HISS run on C18H10F2N2 (#14) (remark: doubtful) finished: m_h* (harmonic average over directions) = 5.529 mₑ
DFT-PBEsol run on AuTaBr6 (R-3) (remark: doubtful) finished: m_h* (harmonic average over directions) = 0.526 mₑ
DFT-r2SCAN run on ordered K0.5Rb0.5CdSbCl6 (#5), on the lattice of KRbCd2Ir2Cl12 (remark: doubtful) finished: m_h* (harmonic average over directions) = 4.229 mₑ
vdW-DF2 run on C2H3P (#36), on the lattice of C2H3As (remark: doubtful) finished: m_h* (harmonic average over directions) = 2.764 mₑ
rVV10 run on C6H6N4O2 (#2), at 6 GPa (remark: doubtful: the cell isn't fully relaxed) finished: m_h* (harmonic average over directions) = 3.905 mₑ
DFT-PBEsol run on copper gold sulfide (Cu3AuS2) (#155), +4.5% uniaxial strain along [0001], other dimensions held finished: m_h* (harmonic average over directions) = 1.574 mₑ, ΔE vs. the undeformed cell = 7.360 meV atom⁻¹, uniaxial normal stress (compression negative) = 2.716 GPa
DFT (LDA) run on CsCl-type OSr, at 15 GPa finished: m_h* (harmonic average over directions) = 0.730 mₑ
DFT-r2SCAN run on AlBNP (#12) finished: m_h* (harmonic average over directions) = 0.716 mₑ
DFT-PBEsol run on Ge3O8Pb (#12) finished: m_h* (harmonic average over directions) = 1.555 mₑ
MS2 run on 4H-SiC (P63mc), +3% shear strain between [1-100] and [11-20] finished: m_h* (harmonic average over directions) = 0.684 mₑ; vs lab value: unstrained SiC (4H, P63mc): hole mass 1 m_e (300 K)
DFT-r2SCAN run on sodium chromium telluride (NaCrTe2) (#164) finished: m_h* (harmonic average over directions) = 0.405 mₑ, Voigt–Reuss–Hill shear modulus = 24.71 GPa, isotropic Young's modulus in the Voigt–Reuss–Hill (VRH) scheme = 61.20 GPa, second-order elastic constant C11 = 83.24 GPa, second-order elastic constant C12 = 23.75 GPa, second-order elastic constant C13 = 20.85 GPa
mBJ run on lanthanum chromium oxide (LaCrO3) (#167), +1.5% biaxial strain in the (10-10) plane (remark: doubtful) finished: m_h* (harmonic average over directions) = 4.619 mₑ
DFT-PBEsol run on ordered Mg0.125Zn0.875O (#8), -0.8% biaxial strain in the (100) plane finished: m_h* (harmonic average over directions) = 0.606 mₑ, ΔE vs. the undeformed cell = 0.867 meV atom⁻¹, average in-plane stress (tensile positive) = -1.371 GPa
mBJ run on BaSrZr2O6 (Amm2), +1% biaxial strain in the (100) plane (remark: doubtful: the result may have an error that comes from the set-up or the analysis) finished: m_h* (harmonic average over directions) = 1.691 mₑ
rVV10 run on C4H4I2 (#2) (remark: doubtful) finished: m_h* (harmonic average over directions) = 2.420 mₑ
r²SCAN+D3(BJ) run on C20F14N4 (P-1), at 3 GPa (remark: doubtful) finished: m_h* (harmonic average over directions) = 4.906 mₑ
rVV10 run on O6P4S (#14), at 3 GPa finished: m_h* (harmonic average over directions) = 0.696 mₑ
DFT-PBEsol run on tungsten indium oxide (WInO4) (#164) (remark: doubtful) finished: m_h* (harmonic average over directions) = 2.555 mₑ
MVS run on OSe2Tl6 (#164) finished: m_h* (harmonic average over directions) = 0.553 mₑ
TASK run on Be2CuScTe4 (I-42m) finished: m_h* (harmonic average over directions) = 0.811 mₑ
vdW-DF run on ruthenium oxide (RuO4) (#15), -3% biaxial strain in the (100) plane (remark: doubtful) finished: m_h* (harmonic average over directions) = 2.279 mₑ
mBJ run on ytterbium tantalum oxide (YbTaO4) (#141) (remark: 4f levels left out) finished: m_h* (harmonic average over directions) = 1.843 mₑ
r²SCAN+D3(BJ) run on C6FI2N3O6 (C2), at 2 GPa (remark: doubtful: two programs disagree under rVV10) finished: m_h* (harmonic average over directions) = 4.188 mₑ
revTPSS run on Sb2Ga3As5 (Imm2) finished: m_h* (harmonic average over directions) = 0.377 mₑ
DFT-r2SCAN run on C7Si5Zr2 (#160) finished: m_h* (harmonic average over directions) = 0.388 mₑ
mBJ run on CdCu4S7Si2 (#5) (remark: doubtful) finished: m_h* (harmonic average over directions) = 1.054 mₑ
rVV10 run on Br2GeH2 (#12) (remark: doubtful) finished: m_h* (harmonic average over directions) = 1.819 mₑ
HSE06+D3(BJ) run on C18H4Cl4As4S4 (#2) (remark: doubtful) finished: m_h* (harmonic average over directions) = 2.372 mₑ
r²SCAN+D3(BJ) run on C10H7N3 (#2), -1.2% biaxial strain in the (010) plane (remark: doubtful) finished: m_h* (harmonic average over directions) = 8.706 mₑ
DFT (LDA) run on C6H4BBrO2 (C2/c) (remark: doubtful) finished: m_h* (harmonic average over directions) = 2.857 mₑ
r²SCAN+rVV10 run on Br3CF3Ge (#12), at 2 GPa (remark: doubtful) finished: m_h* (harmonic average over directions) = 1.584 mₑ
LAK run on AlAs2In2P (#156), at 3 GPa finished: m_h* (harmonic average over directions) = 0.249 mₑ